DFT results

r2SCAN predicts that STeZn2 [P-4m2] has a position of the strongest Raman peak of 191 cm-1, an area % of the strongest Raman peak of 88, a Raman efficiency (strongest line) of 490 ×10⁻⁹ per cm per sr, a total Raman scattering efficiency of 560 ×10⁻⁹ per cm per sr and an orientationally averaged clamped-ion permittivity of 6.73. r2SCAN gives langasite (La3Ga5SiO14) [P3] a position of the strongest Raman peak of 60 cm-1, an area % of the strongest Raman peak of 17, a Raman efficiency (strongest line) of 55 ×10⁻⁹ per cm per sr, a total Raman scattering efficiency of 330 ×10⁻⁹ per cm per sr and an orientationally averaged clamped-ion permittivity of 3.71.